{"formula": "Si(001)-(2×1):H surface (termination intact outside the sites involved)", "case": "band of the Ge-Si stretch of SiH3 bonded to Ge (2 modes per cell) at the reacting site after the step Si2H6(g) → SiH3* + SiH3* (at the two atoms of one dimer (bare Ge and bare Ge)), slab model with a cell area of 2.4 nm²", "xc": "PBEsol", "remark": "not checked against measurements; the product may have lower forms", "surface-normal component of the infrared intensity per cell [km/mol]": 0.0}
{"formula": "hydroxylated (101) face of α-cristobalite SiO2 with 4.9 OH nm⁻² present as single silanols", "case": "band of the bend of OH bonded to Si (the 2nd highest in wavenumber of 3 such; one mode per cell) at the reacting site after the step Mo(CO)6 → Mo(CO)5* + CO, slab model with a cell area of 1.6 nm²", "xc": "rev-vdW-DF2", "remark": "not checked against measurements; the product may have lower forms", "surface-normal component of the infrared intensity per cell [km/mol]": 25}
{"formula": "hydroxylated m-HfO2(-111) surface (OH coverage: 2.3 nm⁻² terminal, 2.3 nm⁻² bridging)", "case": "band of the bend of OH bonded to two Hf (the higher in wavenumber of 2 such; 3 modes per cell), slab model with a cell area of 1.3 nm²", "xc": "PBEsol", "remark": "not checked against measurements; rough, from few k-points", "in-plane IR intensity per cell (x + y) [km/mol]": 360}
{"formula": "β-Si3N4(0001) (NH2: 6.0 nm⁻², NH: 6.0 nm⁻²)", "case": "band of the N-H stretch of NH bonded to two Si (one mode per cell) at the reacting site after the step N-HfCl3* + NH3 → N-HfCl2(NH2)* + HCl (earlier: HfCl4 binds at N-H and loses Cl as HCl), slab model with a cell area of 1.5 nm²", "xc": "PBEsol", "remark": "not checked against measurements; the product may have lower forms", "surface-normal component of the infrared intensity per cell [km/mol]": 12}
{"formula": "hydroxylated (0001) surface of wurtzite ZnO with 5.6 bridging OH groups per nm²", "case": "band of the bend of OH bonded to three Zn (the lower in wavenumber of 2 such; one mode per cell) at the reacting site before the step O-H* + MoO2Cl2 → O-MoO2Cl* + HCl, slab model with a cell area of 1.1 nm²", "xc": "r2SCAN+rVV10", "remark": "not checked against measurements; the slab has an unscreened polarization field; less sure, as it couples to atoms that were held", "surface-normal component of the infrared intensity per cell [km/mol]": 0.0}